| Crystal | Space group | System | Functional | Result |
|---|---|---|---|---|
| hexagonal gallium monosulfide | - | at 1 GPa | HSE06+D3 | relative volume variation -3.500 % |
| tetragonal Pt<sub>4</sub>Cu<sub>2</sub>InGa | I4/mmm | - | AM05 | optical reflectance for 589 nm light 58.25 %; refractive index at a wavelength of 589 nm 2.885; k at 589 nm 3.542; refractive index at a wavelength of 193 nm 1.859; k at 193 nm 1.981 |